Simulation summary

crystal  system  method  remark  stable charge state q at E_F = E_V (amorphous Hf0.5Zr0.5O2) [e]  q at E_F = E_CBM of amorphous Hf0.5Zr0.5O2 [e]
N-decorated O vacancy near the interface of amorphous Hf0.5Zr0.5O2 on amorphous SiO2  within non-crystalline Hf0.5Zr0.5O2, 1.2 Å from interface no. 1  HSE  one site in one model; shallow levels aren't counted; the passivant doesn't stay bonded at the defect; the defect moves or rebonds away from this site; includes a wider rearrangement of the stack; a more oxidized form may be more stable  5  -1